MgTiCl6 (space group #146) by r2SCAN+rVV10 with independent particles and G0W0's gap -> IPA optical dielectric constant 3.59, Abbe value 21.2, spread of the absorption onset energy E_onset between polarisations 0.09 eV, optical absorption coefficient α at 230 nm 59.81 per μm